First-principles data

According to r2SCAN meta-GGA, cubic perovskite GeTiO3 has a formation enthalpy of -2.15 eV per atom. According to RPBE, a 2D form of SnSSe has a formation enthalpy of -0.32 eV per atom.